We ran r²SCAN on triclinic Na6Be8O11 (space group P-1) and found that its elastic stiffness C45 is -8.4 GPa, its elastic stiffness C46 is 12.7 GPa and its elastic stiffness C56 is -8.8 GPa. When orthorhombic MnCoSn (space group Pmmn) is calculated with r²SCAN, the DOS at EF with SOC is 0.37 per eV per atom. We ran r²SCAN on monoclinic Ba3PtAu (space group C2/m) and found that its bulk resistivity times mean free path along the axis where the product is largest is 33.0 ×10⁻¹⁶ Ω m². We ran r²SCAN on orthorhombic YIr2Al5 (space group Immm) and found that its hyperbolic bandwidth is 0.00 eV and its mean ε2 over 800–2500 nm (interband only, no Drude term) is 34.